Simulation summary

[HSE] O vacancy with added 2 F near the interface of SiO2 on the polar faces of 4H-SiC, a-SiO2, 0.7 Å from interface 2 with the C-terminated (000-1) face of 4H-SiC (remark: one site in one model; shallow levels aren't counted; its depth differs with its charge): thermodynamically stable charge state with EF at the 4H-SiC valence band maximum = 0.00 e, q(EF = EC), 4H-SiC = -2 e